Simulation summary

Q: What does PBE0-D3(BJ)/SMD//B3LYP-D4 give for HBr-mediated Sn–O bond scission in the SnO₂ model cluster Sn(OH)₃-OSn(OH)₃ in water (3 further explicit waters, etchant at 1 mol/L, its parts already together, a path on which the metal first binds the new group) (remark: this method missed its lab check; the change with temperature is unreliable; the metal has fewer neighbors than in many solids, so may react far more easily than its film; the metal may hold too few waters; ωB97M-V's barriers on metals are below measured ones; forms with a further bridge, which can be much lower, were left out)?
A: The log10 of the reaction rate per bond in 1/s from the Eyring equation at 80 °C with the preassociated etchant complex at 1 M is 6.2.

Q: What does LC-ωPBE-D3(BJ)/SMD//B3LYP-D4 give for aqueous Si–Si hydrolysis of the silicon model cluster Si(SiH₃)(OH)₂–SiH₃ (3 further explicit waters, in pure water, direct path with no adduct) (remark: this method missed its lab check; the change with temperature is unreliable)?
A: The common logarithm of the transition-state theory (TST) rate per bond per second in pure water at 80 °C is -3.5 and the common logarithm of the transition-state theory (TST) rate per bond per second in pure water at 160 °C is -2.1.

Task: estimate the DLPNO-CCSD(T)/CBS//B3LYP-D4 plus ωB97M-V/SMD solvation result for the cleavage of the Mo–O bond by aqueous OH⁻ in the MoO₂(OH)-OMoO₂OH cluster model of MoO₃ (3 further explicit waters, etchant at 1 mol/L, hydrolysis) (remark: this method missed its lab check; the change with temperature is unreliable; the metal has fewer neighbors than in many solids, so may react far more easily than its film; the metal may hold too few waters; ωB97M-V's barriers on metals are below measured ones; forms with a further bridge, which can be much lower, were left out).
Answer: log₁₀(k_TST/s⁻¹) per bond (80 °C, [etchant] = 1 M) 7.4

Q: What does r2SCAN-D4/SMD//B3LYP-D4 give for the H₃O⁺-promoted hydrolysis of the Si–N bond of the Si3N4 model cluster Si(OH)₃-NH₂ in water (4 further explicit waters, etchant at 1 mol/L, associative path) (remark: this method missed its lab check; the change with temperature is unreliable; ωB97M-V's Si-N barriers are far below those from measured etch rates)?
A: The log₁₀(k_TST/s⁻¹) per bond (80 °C, [etchant] = 1 M) is 9.2 and the log₁₀(k_TST/s⁻¹) per bond (160 °C, [etchant] = 1 M) is 9.9.

Task: estimate the r2SCAN-D4/SMD//B3LYP-D4 result for the aqueous cleavage of the Si-O bond of SiF3-OSiH3 (a cluster model of SiO2) by water (3 further explicit waters, in pure water, associative path) (remark: this method missed its lab check; the change with temperature is unreliable).
Answer: common logarithm of the transition-state theory (TST) rate per bond per second in pure water at 80 °C 7.8 and common logarithm of the transition-state theory (TST) rate per bond per second in pure water at 160 °C 7.4

Q: What does r2SCAN-D4/SMD//B3LYP-D4 give for H₂SO₄-mediated Si–O bond scission in the SiO₂ model cluster Si(OSiH₃)₂F-OSiH₃ in water (3 further explicit waters, etchant at 1 mol/L, its parts already together, associative path) (remark: this method missed its lab check; the change with temperature is unreliable)?
A: The log10 of the reaction rate per bond in 1/s from the Eyring equation at 80 °C with the preassociated etchant complex at 1 M is 0.1 and the log10 of the reaction rate per bond in 1/s from the Eyring equation at 160 °C with the preassociated etchant complex at 1 M is 0.4.

Task: estimate the ωB97M-V/C-PCM//B3LYP-D4 result for the aqueous cleavage of the Si-O bond of Si(OH)2-O in the ring Si(OH)2O(SiH2O)3 (a cluster model of SiO2) by HF2⁻ (3 further explicit waters, etchant at 1 mol/L, associative path) (remark: this method missed its lab check; the change with temperature is unreliable).
Answer: log₁₀(k_TST/s⁻¹) per bond (80 °C, [etchant] = 1 M) 4.7

Task: estimate the PBE0-D3(BJ)/SMD//B3LYP-D4 result for the oxidation of a model Si(100) site by H₂O₂ in water (Si-Si bond of Si(OH)F-Si, edge of a Si10 cage with H caps) (3 further explicit waters, etchant at 1 mol/L, multistep oxidation) (remark: this method missed its lab check; the change with temperature is unreliable).
Answer: log₁₀(k_TST/s⁻¹) per bond (80 °C, [etchant] = 1 M) 2.1